DFT results

Hf5Zr5Ga6 in Amm2
functional: r2SCAN meta-GGA
remark: the magnetic order is undecided
magnetization M: 0.09 Bohr magnetons per atom

Hf6CN2 in P-31m
functional: r2SCAN meta-GGA
magnetization M: 0.10 Bohr magnetons per atom

BiGeTe3 in #148
functional: rev-vdW-DF2
magnetization M: 0.00 Bohr magnetons per atom

ScTeSe in Cmcm
functional: r²SCAN+rVV10
magnetization M: 0.00 Bohr magnetons per atom

defect chalcopyrite CdGa2Te4 in I-4
functional: HSE06 hybrid DFT
magnetization M: 0.00 Bohr magnetons per atom

AgCuCdSiTeSe3 in #1
functional: r²SCAN+rVV10
magnetization M: 0.00 Bohr magnetons per atom

Sc2Co12P7 in P-6
functional: r2SCAN meta-GGA
magnetization M: 0.29 Bohr magnetons per atom

InGa3N4 in Cm
functional: r2SCAN meta-GGA
magnetization M: 0.00 Bohr magnetons per atom

Zr2ON2 in #12
functional: HSE06 hybrid DFT
magnetization M: 0.00 Bohr magnetons per atom

ZnBeTe2 in #115
functional: HSE06 hybrid DFT
magnetization M: 0.00 Bohr magnetons per atom

Mg4GeSi in R-3m
functional: r2SCAN meta-GGA
magnetization M: 0.00 Bohr magnetons per atom

Sc2TeS in #160
functional: r2SCAN meta-GGA
magnetization M: 0.00 Bohr magnetons per atom